First-principles data

β-Ge$_{3}$N$_{4}$, +1.2% shear strain between [1-100] and [11-20] by CAM-B3LYP => computed smallest direct gap 6.966 eV
Sc2InGaN4 in R3m, +1.6% uniaxial strain along [0001] by HSE06 => computed smallest direct gap 2.535 eV